Simulation summary

1. tetragonal MoTiPb2O6 [P4/mmm, #123]: PBEsol atomic volume 12 Å^3/atom
2. trigonal V2HfN3 [P-3m1, #164], on the lattice of HfZr2N3: PBE DOS within ~0.2 eV of EF 0.558 states/eV per atom, spin polarisation near the Fermi level 22.52 %, largest single-site spin moment (m_max) 0.458 μ_B
3. monoclinic SiGe [P2/c, #13], +4.5% biaxial strain in the (001) plane, other dimensions held: PBE DOS within ~0.2 eV of EF 0.419 states/eV per atom, energy difference ΔE with respect to the unstrained lattice 36.77 meV/atom, average of the two in-plane principal stresses (tension taken as positive) 6.590 GPa
4. Cu3Au-type Pt3Ni: optB88-vdW lowest zone-centre optic mode frequency (negative when imaginary) 116.6 1/cm